Computed values

At the r²SCAN+rVV10 level, the band of the C-C stretch of CH2 bonded to C and Si (mixed with the C-C stretch of CH3 bonded to C; rock of CH3 bonded to C; one mode per cell) at the reacting site before the step O-H* + O-Si(nPr)Cl2* → (O)2Si(nPr)Cl* + HCl (earlier: Si(nPr)Cl3 binds at O-H and loses Cl as HCl) on amorphous SiO2 with 4.1 OH per nm² (1.5 nm² cell) (remark: not checked against measurements; one small patch, and a learned potential made the glass) shows an IR intensity per cell from the dynamic dipole normal to the surface of 0.3 km/mol.